Computed values

Ca2ZnGeO5 (Pnma) by PBEsol → compression modulus 93 GPa